amorphous Ga-Zn mixed oxide with a molar Ga-to-Zn ratio of 1:1, Ga atom (bonded to 5 O; 3.71 Å from the defect) at an O vacancy (charge +2; the missing O was bonded to 2 Ga and 1 Zn; nearest metals Zn at 2.1 Å, Ga at 2.1 Å, Ga at 2.5 Å, Ga at 3.1 Å and Ga at 3.7 Å) | r2SCAN (remark: such values missed their lab check; a learned potential made the glass; includes a lasting rearrangement of the glass) | NQCC C_Q for Ga-71: -7.5 MHz | asymmetry η$_Q$ of the quadrupole coupling tensor: 0.81
amorphous multicomponent oxide with In, Ga and Zn cations in a mole ratio of 1:4:1, Ga atom (neighbours O at 1.80, 1.83, 1.88 and 1.96 Å; nearest metal Ga at 3.09 Å; 3.34 Å from the defect) at an O vacancy (charge +2; the missing O was bonded to 3 Ga; nearest metals Ga at 2.4 Å, Ga at 2.8 Å, Ga at 2.9 Å, Ga at 3.2 Å and Ga at 3.3 Å) | LAK on r²SCAN geometries (remark: such values missed their lab check; a learned potential made the glass; includes a lasting rearrangement of the glass) | NQCC C_Q for Ga-71: 28.1 MHz | asymmetry η$_Q$ of the quadrupole coupling tensor: 0.09
amorphous multicomponent oxide with In, Ga and Zn cations in a mole ratio of 1:3:6, Ga atom (bonded to 4 O; 3.91 Å from the defect) at interstitial H (charge +1; as a hydroxyl; nearest metals Ga at 2.4 Å, Zn at 2.6 Å, Zn at 2.6 Å, Ga at 2.8 Å and Zn at 3.1 Å) | LAK on r²SCAN geometries (remark: such values missed their lab check; a learned potential made the glass) | NQCC C_Q for Ga-71: -13.2 MHz
amorphous multicomponent oxide with In, Ga and Zn cations in a mole ratio of 3:1:1, Ga atom (bonded to 6 O at 1.90 to 2.17 Å), defect-free, melt-quenched sample 5 | HSE06 on r²SCAN geometries (remark: such values missed their lab check; a learned potential made the glass) | NQCC C_Q for Ga-71: 7.4 MHz
amorphous In-Ga oxide (In:Ga = 1:5), Ga atom (bonded to 4 O; 3.63 Å from the defect) at an O vacancy (charge 0; the missing O was bonded to 3 Ga; nearest metals Ga at 1.4 Å, Ga at 1.7 Å, Ga at 2.1 Å, Ga at 3.1 Å and Ga at 3.6 Å) | HSE06 on r²SCAN geometries (remark: such values missed their lab check; a learned potential made the glass) | NQCC C_Q for Ga-71: 19.9 MHz
amorphous Ga-Zn oxide (Ga:Zn = 2:1), Ga atom (bonded to 4 O at 1.79 to 1.86 Å), defect-free, quenched sample 8 | HSE06 on r²SCAN geometries (remark: such values missed their lab check; a learned potential made the glass) | NQCC C_Q for Ga-71: 15.8 MHz
amorphous multicomponent oxide with In, Ga and Zn cations in a mole ratio of 4:1:1, Ga atom (bonded to 4 O at 1.83 to 1.94 Å), defect-free, melt-quenched sample 6 | HSE06 on r²SCAN geometries (remark: such values missed their lab check; a learned potential made the glass; the sign means little, as η is near 1) | NQCC C_Q for Ga-71: 17.4 MHz
amorphous In-Ga-Zn oxide (In:Ga:Zn = 2:3:1), Ga atom (bonded to 4 O; 2.99 Å from the defect) at interstitial H (charge +1; as a hydroxyl; nearest metals Ga at 2.3 Å, Ga at 2.6 Å, In at 2.6 Å, In at 3.0 Å and Ga at 3.0 Å) | LAK on r²SCAN geometries (remark: such values missed their lab check; a learned potential made the glass; the sign means little, as η is near 1) | NQCC C_Q for Ga-71: 8.1 MHz
a-Ga$_2$O$_3$, Ga atom (bonded to 4 O at 1.82 to 1.86 Å) (the higher in coupling of 2 such), defect-free, melt-quenched sample 6 | HSE06 on r²SCAN geometries (remark: such values missed their lab check; a learned potential made the glass) | NQCC C_Q for Ga-71: -10.5 MHz
amorphous multicomponent oxide with In, Ga and Zn cations in a mole ratio of 2:1:2, Ga atom (neighbours O at 1.84, 1.85, 1.86 and 1.98 Å; nearest metal In at 2.99 Å; 2.72 Å from the defect) at interstitial H (charge +1; as a hydroxyl; nearest metals In at 2.6 Å, In at 2.7 Å, Ga at 2.7 Å, In at 2.8 Å and In at 3.0 Å) | HSE06 on r²SCAN geometries (remark: such values missed their lab check; a learned potential made the glass) | NQCC C_Q for Ga-71: 33.8 MHz | asymmetry η$_Q$ of the quadrupole coupling tensor: 0.25
amorphous Ga-Zn mixed oxide with a molar Ga-to-Zn ratio of 1:2, Ga atom (bonded to 4 O; 2.45 Å from the defect) at an O vacancy holding two H (charge +2; as one H on metal and a hydroxyl; the missing O was bonded to 4 Zn; nearest metals Zn at 1.8 Å, Zn at 1.9 Å, Zn at 2.1 Å, Zn at 2.4 Å and Zn at 3.4 Å) | r2SCAN (remark: such values missed their lab check; a learned potential made the glass) | NQCC C_Q for Ga-71: 23.6 MHz | asymmetry η$_Q$ of the quadrupole coupling tensor: 0.40
amorphous Ga-Zn mixed oxide with a molar Ga-to-Zn ratio of 5:1, Ga atom (bonded to 4 O at 1.83 to 1.88 Å), defect-free, melt-quenched sample 5 | HSE06 on r²SCAN geometries (remark: such values missed their lab check; a learned potential made the glass) | NQCC C_Q for Ga-71: -7.7 MHz
amorphous In-Ga-Zn oxide (In:Ga:Zn = 2:1:1), Ga atom (neighbours O at 1.91, 1.93, 1.95 and 2.05 Å; H at 1.59 Å; nearest metal Ga at 3.00 Å; 1.59 Å from the defect) at an O vacancy holding one H (charge -1; as H on metal; the missing O was bonded to 1 In, 1 Ga and 1 Zn; nearest metals Zn at 1.5 Å, Ga at 1.8 Å, In at 2.0 Å, Ga at 2.7 Å and Zn at 3.5 Å) | r2SCAN (remark: such values missed their lab check; a learned potential made the glass; the structure isn't a minimum in HSE06; it may ionize in a larger cell; metals trap two of the electrons, and in HSE06 such forms are almost never as stable as charge +1; the sign means little, as η is near 1) | NQCC C_Q for Ga-71: -15.8 MHz | asymmetry η$_Q$ of the quadrupole coupling tensor: 0.92
amorphous InGaZnO4 of low density (5.53 g/cm³), Ga atom (bonded to 4 O; 3.13 Å from the defect) at an O vacancy holding two H (charge 0; as two H on metals; the missing O was bonded to 3 In and 1 Ga; nearest metals Ga at 1.9 Å, In at 2.3 Å, In at 2.4 Å, In at 2.8 Å and Zn at 3.3 Å) | r2SCAN (remark: such values missed their lab check; a learned potential made the glass; includes a lasting rearrangement of the glass) | NQCC C_Q for Ga-71: -14.2 MHz | asymmetry η$_Q$ of the quadrupole coupling tensor: 0.72
amorphous multicomponent oxide with In, Ga and Zn cations in a mole ratio of 1:3:2, Ga atom (with a share of the trapped electrons; neighbours O at 1.81, 1.93 and 1.99 Å; nearest metal Ga at 2.66 Å; 1.48 Å from the defect) at an O vacancy (charge 0; the missing O was bonded to 2 Ga and 1 Zn; nearest metals Ga at 1.5 Å, Ga at 1.5 Å, Zn at 2.0 Å, Ga at 2.9 Å and Zn at 3.5 Å) | LAK on r²SCAN geometries (remark: such values missed their lab check; a learned potential made the glass) | NQCC C_Q for Ga-71: -24.7 MHz | asymmetry η$_Q$ of the quadrupole coupling tensor: 0.67
amorphous In-Ga oxide (In:Ga = 1:2), Ga atom (neighbours O at 1.93, 1.96, 2.04 and 2.08 Å; H at 1.57 Å; nearest metal Ga at 2.98 Å; 1.57 Å from the defect) at an O vacancy holding two H (charge +2; as one H on metal and a hydroxyl; the missing O was bonded to 3 Ga; nearest metals Ga at 1.8 Å, Ga at 2.3 Å, Ga at 2.7 Å, Ga at 3.0 Å and Ga at 3.0 Å) | r2SCAN (remark: such values missed their lab check; a learned potential made the glass) | NQCC C_Q for Ga-71: -28.0 MHz | asymmetry η$_Q$ of the quadrupole coupling tensor: 0.44
amorphous In-Ga mixed oxide with a molar In-to-Ga ratio of 1:1, Ga atom (bonded to 4 O; to 5 O without the defect; 2.52 Å from the defect) at an O vacancy (charge 0; the missing O was bonded to 1 In and 2 Ga; nearest metals In at 1.5 Å, Ga at 1.8 Å, Ga at 2.5 Å, Ga at 3.0 Å and Ga at 3.6 Å) | HSE06 on r²SCAN geometries (remark: such values missed their lab check; a learned potential made the glass) | NQCC C_Q for Ga-71: -32.2 MHz
amorphous In-Ga mixed oxide with a molar In-to-Ga ratio of 3:1, Ga atom (bonded to 4 O at 1.79 to 1.89 Å), defect-free, melt-quenched sample 5 | HSE06 on r²SCAN geometries (remark: such values missed their lab check; a learned potential made the glass) | NQCC C_Q for Ga-71: -15.3 MHz
amorphous In-Ga-Zn oxide (In:Ga:Zn = 1:2:1), Ga atom (bonded to 5 O; 3.90 Å from the defect) at an O vacancy holding one H (charge +1; as H on metal; the missing O was bonded to 1 In and 2 Zn; nearest metals Zn at 1.9 Å, In at 1.9 Å, Zn at 1.9 Å, Ga at 3.5 Å and Ga at 3.7 Å) | LAK on r²SCAN geometries (remark: such values missed their lab check; a learned potential made the glass; includes a lasting rearrangement of the glass) | NQCC C_Q for Ga-71: -11.6 MHz
amorphous multicomponent oxide with In, Ga and Zn cations in a mole ratio of 3:2:1, Ga atom (bonded to 4 O; 3.81 Å from the defect) at interstitial H (charge -1; as H on metal; nearest metals Zn at 1.7 Å, Zn at 1.8 Å, Ga at 3.1 Å, Zn at 3.1 Å and Ga at 3.2 Å) | HSE06 on r²SCAN geometries (remark: such values missed their lab check; a learned potential made the glass; usually not the lowest form at this charge; the sign means little, as η is near 1) | NQCC C_Q for Ga-71: -11.3 MHz
amorphous multicomponent oxide with In, Ga and Zn cations in a mole ratio of 5:1:6, Ga atom (bonded to 4 O at 1.82 to 1.91 Å), defect-free, melt-quenched sample 7 | HSE06 on r²SCAN geometries (remark: such values missed their lab check; a learned potential made the glass) | NQCC C_Q for Ga-71: -17.0 MHz